Calculated properties

PBEsol predicts that InAl2P2As [I-4m2, tetragonal] has a lowest optical phonon at the zone centre (negative if imaginary) of 77.97 cm⁻¹, a mean electronic relative permittivity of 9.534, a mean lattice thermal conductivity at 300 K of 25.38 W/(m K), a lattice thermal conductivity across the c axis at 300 K of 28.94 W/(m K), a mean lattice thermal conductivity at 300 K with a single isotope of each element of 25.44 W/(m K) and a long-wavelength refractive index (mean over directions) of 3.088. r2SCAN predicts that GeSi5C2 [Pmm2, orthorhombic] (ε_[100] = +3.6%, uniaxial) has a density of states within about 0.2 eV of the Fermi level of 0.042 states/eV per atom, an energy relative to the unstrained cell of 13.15 meV/atom and a uniaxial stress, positive in tension of 7.614 GPa. PET-OMat-S (machine-learned potential) gives B3As2Sb [I-4m2, tetragonal] (external pressure of 2.5 GPa) a mean lattice thermal conductivity at 300 K of 270.4 W/(m K), a lattice thermal conductivity across the c axis at 300 K of 329.6 W/(m K) and a mean lattice thermal conductivity at 300 K with a single isotope of each element of 320.4 W/(m K). PET-OMAD-S (machine-learned potential) gives MgZr2C [R-3m] (remark: without LO-TO splitting) a highest zone-center phonon frequency of 580 cm-1. HSE06 predicts that Ni2CuAl [P4/mmm, tetragonal] (remark: doubtful) has a mean Fermi velocity of 7.599 10⁵ m/s. G0W0+BSE gives CsZnBiF6 [P312, trigonal] a binding energy of the lowest direct exciton of 1.801 eV, an energy of the lowest bright exciton of 6.310 eV and a refractive index at 589 nm with excitons of 1.529. In experiments on PbO2 (plattnerite, P42/mnm), the formation enthalpy is -277.4 kJ/mol (298.15 K). LDA predicts that PbO2 (lead dioxide) [I4/m, tetragonal] (remark: doubtful: it includes the strain energy of another functional's geometry) has a formation energy of -1.11 eV/atom. r2SCAN predicts that SrZn2Cl2F4 [Cm] has a volume of 17.2 Å³/atom. r2SCAN predicts that MgYFe4 [F-43m, cubic] has a density of 5.918 g/cm³, a mean distance to the nearest neighbour of 2.697 Å, a lattice constant a of 7.229 Å and a mean distance from the Fe site to its 6 nearest neighbours of 2.556 Å. r2SCAN-L predicts that VOCl2Br [C2/m] (remark: doubtful) has a hole mass (harmonic mean over directions) of 1.379 m_e. HSE06 gives Mg5ZnS2Te4 [P3m1, trigonal] (-1.2% biaxial strain parallel to (0001)) a lattice constant a of 4.283 Å, a lattice constant c of 21.61 Å, a density of 3.684 g/cm³, a mean distance to the nearest neighbour of 2.579 Å, a shortest distance from S to its first shell of neighbours of 2.346 Å and a longest distance from S to its first shell of neighbours of 2.559 Å. rVV10 gives Zr3S2Se4 [R3, rhombohedral] (ε_[0001] = -2%, uniaxial) (remark: without LO-TO splitting) a highest zone-center phonon frequency of 289 cm-1.